First-principles data

crystal; space group; system; theory; remark; surface energy γ [J m⁻²]
(010)-oriented As1 B4 N1 P2 surface; Cm; 7.6 Å thick; DFT-PBEsol; -; 0.44
(110)-oriented Al5 Co1 Cu2 Ni2 surface; P4mm; 4.1 Å thick; PET-OMat-S (machine-learned potential); -; 1.43
(001)-oriented Ba1 Cu1 Si1 surface; P2_13; 9.8 Å thick; HISS; doubtful: it includes the strain energy of another functional's geometry; 0.72
(10-10)-oriented Fe3 Si1 Y2 surface; P6_3/mmc; 13.2 Å thick; DFT-r2SCAN; doubtful; 1.36
(100)-oriented Ge1 Pt8 surface; I4/mmm; 8.3 Å thick; r2SCAN+SOC; doubtful: it includes the strain energy of another functional's geometry; 1.60
TiIrZnGa; F-43m; (110) surface, 12.9 Å film; DFT-PBEsol; -; 1.72
(110)-oriented Au1 Ru2 Y3 surface; P4/mmm; 9.6 Å thick; r2SCAN+D3(BJ)+SOC; -; 1.78
Ni5Si2; Cccm; (010) surface, 11.0 Å film; DFT-r2SCAN; -; 2.30
TaWSi4; P4/mmm; (101) surface, 12.0 Å film; DFT-r2SCAN; -; 2.25
(10-10)-oriented Fe1 Ga3 Ge2 La3 surface; P-62m; 6.2 Å thick; DFT-HSE06; doubtful: it includes the strain energy of another functional's geometry; 1.04
TaO2; P21/c; (010) surface, 9.6 Å film; DFT-HSE06; -; 1.19
(11-20)-oriented As4 Ga4 S1 Zn1 surface; R3m; 4.0 Å thick; HISS+SOC; doubtful: it includes the strain energy of another functional's geometry; 0.55
(100)-oriented B2 Ba2 Co1 O6 surface; C2/m; 8.3 Å thick; MACE-MPA-0 (machine-learned potential); not the ground state; 0.64
(110)-oriented Cu1 Ga4 Y5 surface; P4/mmm; 9.8 Å thick; DFT-HSE06; doubtful: it includes the strain energy of another functional's geometry; 1.06
Tl2TeCl2Br4; C2/m; (110) surface, 11.9 Å film; DFT-HSE06; -; 0.02
MgNi2In; P63/mmc; (10-10) surface, 11.1 Å film; HSEsol; doubtful: it includes the strain energy of another functional's geometry; 1.82